AuNiLa₂Mg₄ (Amm2, No. 38), neutral missing Mg atom (next to 1 Au, 5 La, 4 Mg and 2 Ni), 32-atom simulation cell by vdW-DF3-opt1 => density of states within about 0.4 eV of the Fermi energy 0.678 states/eV per atom